First-principles data

Formula & System & Functional & Remark & Result \\
\hline
ZnO (P63mc) with Si on 1.39% of the Zn sites (5.9×10²⁰ cm⁻³) & periodic array of neutral dopants, at the undoped r2SCAN lattice, no spin-orbit coupling & LAK on r²SCAN geometries & the same calculation in HSE06 missed its lab check & calculated dopant-induced band-gap change ΔE$_{g}$ between host-derived band edges -0.048 eV \\
wurtzite AlN with 8.33% Ca and 8.33% Zr on the cation sublattice & film orientation (0001), +1% biaxial strain, Al$_{40}$Ca$_{4}$Zr$_{4}$N$_{48}$ simulation cell, one quasi-random structure & r²SCAN+rVV10 & not checked against measurements & static dielectric constant perpendicular to c at fixed strain 9.17; ε$_{zz}$ (static, z ∥ c) at constant strain 11.61 \\